Calculated properties

Task: estimate the r2SCAN meta-GGA result for a CaNbF7(11-1) slab (No. 11) (terminated by F over 3 F, from the bulk band edges).
Answer: IP 9.9 eV

Task: estimate the HSE06 hybrid DFT result for a Ga4SnSb2Se(101) slab (No. 121) (terminated by a half layer of Se over Ga, from the bulk band edges).
Answer: IP 5.0 eV

Q: What does r2SCAN meta-GGA give for the (111) surface plane of BaCuO2 (barium cuprate) (No. 63) (terminated by a half layer of Cu over O, from the bulk band edges)?
A: The IP is 4.7 eV.

Q: What does HSE06 hybrid DFT give for the (10-14) surface of Ba2NH (R-3m) (ending in Ba over NH, from the bulk band edges)?
A: The IP is 2.7 eV.